VTa2NbO8 in Cmmm, -1% biaxial strain in the (010) plane
functional: GGA-PBEsol
longest distance from Ta to its first shell of neighbours: 2.056 Å
strain normal to the (010) plane: 0.471 %

N₂TaW in Pmm2
functional: GGA-PBE
longest distance from Ta to its first shell of neighbours: 2.223 Å

ordered Ta₀.₅Nb₀.₅N in Pmm2, +1% (001) biaxial strain
functional: GGA-PBEsol
longest distance from Ta to its first shell of neighbours: 2.228 Å
strain normal to the (001) plane: -0.556 %

NbS₅Ta in Imma, external pressure of 1.5 GPa
functional: GGA-PBE
longest distance from Ta to its first shell of neighbours: 2.639 Å
change in volume: -1.951 %

ordered Ta₀.₂Nb₀.₈N in Amm2, +1.6% (010) biaxial strain
functional: GGA-PBEsol
longest distance from Ta to its first shell of neighbours: 2.230 Å
strain normal to the (010) plane: -0.920 %

Nb₂O₁₀TaV in Pm, -1.5% [100] uniaxial strain
functional: r2SCAN+D3(BJ)
longest distance from Ta to its first shell of neighbours: 2.163 Å
mean transverse strain: 0.607 %

TaW₄ in C2/m, +1.2% (001) biaxial strain
functional: GGA-PBEsol
longest distance from Ta to its first shell of neighbours: 2.792 Å
strain normal to the (001) plane: -1.031 %

KLiO₆Ta₂ in Pmm2, -0.8% [010] uniaxial strain
functional: GGA-PBE
longest distance from Ta to its first shell of neighbours: 2.184 Å
mean transverse strain: 0.214 %